Cu1 Hf1 In1 Rh1 (No. 216) | SevenNet-0 (machine-learned potential) | longitudinal sound velocity v_l (polycrystalline) 3.973 km s⁻¹ | S-wave velocity of the polycrystalline material 1.135 km s⁻¹ | elastic-constant Debye temperature T_D 150.1 K
sulvanite-type Cu₃VTe₄ (No. 215) | r2SCAN meta-GGA | longitudinal sound velocity v_l (polycrystalline) 3.181 km s⁻¹ | S-wave velocity of the polycrystalline material 1.853 km s⁻¹ | elastic-constant Debye temperature T_D 207.3 K